First-principles data

We ran rev-vdW-DF2 on hexagonal Ga2AsCl in P-6m2 (in the Ga2PCl lattice) and found that its density of states within about 0.2 eV of the Fermi energy is 0.350 states/eV per atom. When Au4AgIn2Sn in Pmm2 is calculated with r2SCAN (remark: doubtful: the k-mesh, or the interpolation on it, may be too coarse), the density of states within about 0.2 eV of the Fermi energy is 0.321 states/eV per atom.